P6 Rh7 Y4 (Im-3m, cubic) by DFT-r2SCAN → lightness (L*) 78, redness (a*) -7, b* 8, chroma in the CIE L*a*b* colour space 11